{"compound": "rhombohedral ordered In0.25Al0.75N", "space_group": "R3m, rhombohedral", "system": "(0001) biaxial strain, ε = +1.2%", "method": "PBEsol", "calculated bandgap energy [eV]": 1.32}
{"compound": "tetragonal K2MgSe4Sn", "space_group": "I-4, tetragonal", "method": "PBEsol", "effective mass of electrons [m0]": 0.29}
{"compound": "Ag2HgGeS4", "space_group": "I-42m", "system": "-3% biaxial strain in the (001) plane", "method": "r2SCAN", "calculated direct gap E_g,dir [eV]": 0.691}
{"compound": "hexagonal NbS", "space_group": "P-6m2, hexagonal", "system": "+2% biaxial strain in (10-10), no Poisson relaxation", "method": "MS-B86bl", "N(E) within ~0.2 eV of E_F [states/eV per atom]": 0.657, "mean Fermi speed [10⁵ m/s]": 5.617, "strain energy E_s [meV/atom]": 15.95, "average in-plane normal stress (+ tensile, − compressive) [GPa]": 8.264}
{"compound": "L12 InMg3", "method": "SG4", "atomic volume [Å3/atom]": 22.1}
{"compound": "orthorhombic CMoSiTi", "space_group": "Pmm2, orthorhombic", "method": "HSE06", "N(E) within ~0.2 eV of E_F [states/eV per atom]": 0.345}
{"compound": "tetragonal P2SiSr", "space_group": "I-42d, tetragonal", "method": "HLE16", "direction-averaged optical dielectric constant": 7.726, "directionally averaged long-wavelength refractive index": 2.780}
{"compound": "TaNi3", "space_group": "Pm-3n", "method": "PBEsol", "enthalpy of formation [eV atom⁻¹]": -0.29}
{"compound": "monoclinic CaI4Tl2", "space_group": "C2/m, monoclinic", "system": "at 3 gigapascals", "method": "r2SCAN", "atomic volume [Å3/atom]": 35.7}
{"compound": "tetragonal GaO4V", "space_group": "I41/a, tetragonal", "method": "HSE06", "remark": "doubtful: it relaxed to a cell whose proportions differ from the given one's by over 8%", "lowest q = 0 optical phonon frequency ν_opt (minus sign if imaginary) [cm⁻¹]": 41.72}
{"compound": "Al2CF2", "space_group": "P-3m1", "method": "PET-MAD-S 1.6 (machine-learned potential)", "enthalpy of formation [eV atom⁻¹]": -1.93}
{"compound": "hawleyite (CdS)", "system": "(111) biaxial strain, ε = +1%", "method": "PBEsol", "calculated bandgap energy [eV]": 0.94, "experimental value": "unstrained CdS (sphalerite, F-43m): band gap = 2.42 eV (298 K)"}
{"compound": "Sr2NbO4", "space_group": "I4/mmm", "system": "+2% uniaxial strain along [110]", "method": "MACE-MPA-0 (machine-learned potential)", "lowest q = 0 optical phonon frequency ν_opt (minus sign if imaginary) [cm⁻¹]": 38.62}
{"compound": "monoclinic CaSe6Sn4Sr", "space_group": "C2/m, monoclinic", "method": "rMS-RPBEl", "remark": "doubtful", "effective mass of electrons [m0]": 0.17}
{"compound": "tetragonal BrCa3Cl2Sb", "space_group": "P4/mmm, tetragonal", "method": "PBEsol", "direction-averaged optical dielectric constant": 4.944, "directionally averaged long-wavelength refractive index": 2.224}
{"compound": "K3La3S3Te2Se", "space_group": "Cm", "method": "PBEsol+D3(BJ)", "calculated bandgap energy [eV]": 1.72}
{"compound": "orthorhombic ordered Hg0.75Zn0.25Te", "space_group": "Amm2, orthorhombic", "system": "at 2 gigapascals", "method": "r2SCAN", "unit-cell parameter a [Å]": 4.499, "cell length b [Å]": 9.014, "c [Å]": 12.72, "ρ [g/cm^3]": 7.581, "average distance from each atom to its closest neighbor [Å]": 2.713, "shortest Hg nearest-neighbour distance [Å]": 2.777}
{"compound": "tetragonal Ir5Pt3", "space_group": "P4/mmm, tetragonal", "method": "r2SCAN-L", "N(E) within ~0.2 eV of E_F [states/eV per atom]": 1.368}
{"compound": "orthorhombic Ni3Ti", "space_group": "Fmmm, orthorhombic", "method": "r2SCAN", "N(E) within ~0.4 eV of E_F [states/eV per atom]": 0.894}
{"compound": "RbLiBr2", "space_group": "Immm", "system": "+1.5% uniaxial strain along [100]", "method": "PBEsol", "strain energy E_s [meV/atom]": 0.480, "uniaxial stress σ (positive in tension) [GPa]": 0.335}
{"compound": "tetragonal Po2SSeZn4", "space_group": "I-4, tetragonal", "system": "uniaxially strained by +3% along [110], zero transverse strain", "method": "r2SCAN", "strain energy E_s [meV/atom]": 6.381, "uniaxial stress σ (positive in tension) [GPa]": 2.564}
{"compound": "orthorhombic O4SeTe", "space_group": "C2221, orthorhombic", "method": "r2SCAN", "ρ [g/cm^3]": 5.153, "average distance from each atom to its closest neighbor [Å]": 1.785, "unit-cell parameter a [Å]": 6.684, "cell length b [Å]": 6.979, "c [Å]": 7.476, "average distance between Te and its 4 nearest neighbours [Å]": 2.026, "experimental value": "O4SeTe (Cc): density = 4.927 g/cm³ (X-ray diffraction)"}
{"compound": "cubic CdPt4Sc", "space_group": "F-43m, cubic", "method": "r2SCAN", "N(E) within ~0.2 eV of E_F [states/eV per atom]": 0.361}
{"compound": "rhombohedral Al2AuZn3", "space_group": "R-3m, rhombohedral", "method": "r2SCAN", "N(E) within ~0.2 eV of E_F [states/eV per atom]": 0.318, "intraband plasma frequency ω_p (isotropic average) [eV]": 8.812, "bare in-plane plasma frequency ω_p,ab [eV]": 8.645, "c-axis Drude plasma frequency [eV]": 9.135, "orientationally averaged ρλ figure of merit [10⁻¹⁶ Ω m²]": 8.060, "basal-plane resistivity scaling figure of merit (ρ_0λ) [10⁻¹⁶ Ω m²]": 8.490}
{"compound": "Zn3TeS2", "space_group": "I212121", "system": "+2% biaxial strain in the (001) plane", "method": "r2SCAN", "calculated bandgap energy [eV]": 1.38}
{"compound": "rhombohedral Al4Cu", "space_group": "R-3m, rhombohedral", "method": "LDA", "atomic volume [Å3/atom]": 14.5}
{"compound": "orthorhombic Cd2Gd2Ge4NiPt", "space_group": "C222, orthorhombic", "method": "r2SCAN", "enthalpy of formation [eV atom⁻¹]": -0.50}
{"compound": "Ga5AlP3Sb3", "space_group": "P3m1", "method": "r2SCAN", "enthalpy of formation [eV atom⁻¹]": -0.33}
{"compound": "tetragonal AuInS2", "space_group": "P-4m2, tetragonal", "method": "PBEsol", "atomic volume [Å3/atom]": 23.6}
{"compound": "monoclinic Ge4S2SeTe", "space_group": "Cm, monoclinic", "method": "PBEsol", "atomic volume [Å3/atom]": 21.8}
{"compound": "orthorhombic GeV5", "space_group": "Cmmm, orthorhombic", "method": "HSE06", "N(E) within ~0.2 eV of E_F [states/eV per atom]": 0.513, "G_VRH [GPa]": 83.49, "VRH Young's modulus [GPa]": 220.9, "ν_H": 0.323, "polycrystalline P-wave velocity [km/s]": 6.805, "speed of sound (shear waves, polycrystal) [km/s]": 3.479}
{"compound": "orthorhombic MgSe3TeZn3", "space_group": "Pmm2, orthorhombic", "method": "r2SCAN", "lowest q = 0 optical phonon frequency ν_opt (minus sign if imaginary) [cm⁻¹]": 50.55}